Q: What does harmonic transition-state theory on optB88-vdW//rev-vdW-DF2 give for the bimolecular surface reaction of Al(CH3)2 and MoF6 adsorbates to Al(CH3)2F and MoF5 adsorbates on the (111) face of molybdenum (remark: the same calculation in rev-vdW-DF2 missed its lab check on barriers)?
A: The log10 of the reverse rate constant in s⁻¹ at 300 °C, per site at unit coverages is -8.5.

Task: estimate the harmonic transition-state theory on rev-vdW-DF2 result for the surface step BH2OC(CH3)(CHC(CH3)(O))* → BHOC(CH3)(CHC(CH3)(O))* + H* on the Ru(0001) surface (remark: this method missed its lab check on barriers).
Answer: log10 of the reverse rate constant in s⁻¹ at 300 °C, per site at unit coverages 10.3 and log10 of the reaction probability per gas-surface collision at 300 °C 0.0